Ti2Pd2AlP (R3m)
functional: PET-OMat-S (machine-learned potential)
Hill-averaged shear modulus GH: 47.20 GPa
Hill-averaged Young's modulus: 126.9 GPa
elastic constant C11: 209.0 GPa
elastic constant C12: 107.4 GPa
elastic constant C13: 91.35 GPa
elastic constant C33: 225.6 GPa

Pd3Ni3Zn2N2 (P4mm)
functional: GGA-PBEsol
average DOS within approximately ±0.2 eV of the Fermi level: 0.609 states/eV per atom

Pt2MnGa (Fm-3m)
functional: GGA-PBE
volume per atom: 15.1 Å³/atom

cristobalite-like boron phosphate
functional: r²SCAN
low-frequency dielectric constant: 4.8

Cu5S4Se (R3m)
functional: PET-OMat-S (machine-learned potential)
wavenumber of the lowest-lying optical phonon at the Brillouin zone centre (negative if imaginary): 34.13 cm^-1

CoPdSbAs (Pmm2)
functional: SevenNet-l3i5 (machine-learned potential)
formation energy from the elements: -0.29 eV per atom

CdTiO2Se (P4/mmm)
functional: RPBE
remark: without LO-TO splitting
top zone-centre optical mode: 395 cm^-1

Hg2Mn2SeTe3 (P3m1)
functional: GGA-PBE
formation energy from the elements: -0.21 eV per atom

Nb4AsP3 (Cm), +1.6% biaxial strain in the (100) plane
functional: GGA-PBEsol
remark: doubtful
average DOS within approximately ±0.2 eV of the Fermi level: 0.161 states/eV per atom

Ag2NiSn (P4/nmm), +1% biaxial strain in the (110) plane
functional: GGA-PBEsol
lattice constant a: 4.149 Å
unit-cell edge length c: 7.562 Å
ρ_calc: 10.03 g/cm^3
average nearest-neighbor distance: 2.706 Å
d_min(Ni–first shell): 2.605 Å
longest Ni bond length in the first coordination shell: 2.966 Å

ReMo3S8 (Imm2)
functional: DFT-LDA
average DOS within approximately ±0.4 eV of the Fermi level: 0.235 states/eV per atom

VRuSi (F-43m)
functional: WC
average DOS within approximately ±0.2 eV of the Fermi level: 1.576 states/eV per atom
average Fermi velocity: 2.286 10⁵ m/s